First-principles data

[HSE06 hybrid DFT] WVTiC3 [P-6, #174]: lowest Γ-point phonon frequency excluding acoustic modes (imaginary reported as negative) = 161.0 cm^-1
[DFT-LDA] Pb3Sb2S4Te2 [R-3m, #166]: lowest Γ-point phonon frequency excluding acoustic modes (imaginary reported as negative) = 25.88 cm^-1
[r2SCAN meta-GGA] BeMgCd2Te4 [P-42m, #111], under biaxial strain of -0.8% in the (001) plane: lowest Γ-point phonon frequency excluding acoustic modes (imaginary reported as negative) = 38.55 cm^-1, ε∞ (isotropic average) = 6.709, long-wavelength refractive index n∞ averaged over polarisation directions = 2.590, double refraction (ne − no) = 0.041
[PET-OMAD-S (machine-learned potential)] W2Nb [Cmcm, #63], +2.4% (100) biaxial strain, out-of-plane dimension fixed: lowest Γ-point phonon frequency excluding acoustic modes (imaginary reported as negative) = 113.8 cm^-1
[PET-MAD-S 1.6 (machine-learned potential)] Ba2Ag2SeTeF2 [P4mm, #99]: lowest Γ-point phonon frequency excluding acoustic modes (imaginary reported as negative) = 52.15 cm^-1
[DFT (PBEsol)] TiMoSi3C5 [P3m1, #156], +2% (0001) biaxial strain, out-of-plane dimension fixed: lowest Γ-point phonon frequency excluding acoustic modes (imaginary reported as negative) = 76.29 cm^-1
[PET-OMAD-S (machine-learned potential)] RbZnGaBr6 [P312, #149]: lowest Γ-point phonon frequency excluding acoustic modes (imaginary reported as negative) = 45.36 cm^-1
[WC] SnSi5 [I-4m2]: lowest Γ-point phonon frequency excluding acoustic modes (imaginary reported as negative) = 80.28 cm^-1